Computed values

Crystal, Symmetry, Case, Theory, Result
MgVO3, Cmcm, +0.8% biaxial strain in the (100) plane, vdW-DF2, largest on-site spin moment 0.968 μB
SrRuFeO6, P-31c, -4.5% biaxial strain in the (0001) plane, AM05, largest on-site spin moment 1.880 μB
EuSe2, I4/mmm, -, PBEsol+SOC, largest on-site spin moment 6.290 μB; largest single-atom μ_orb (magnitude) 0.637 μB; total-energy difference E − E_P4/nmm 14.94 meV atom⁻¹
GdSbO4, "P2/c, #13", -, HSE12s, largest on-site spin moment 6.947 μB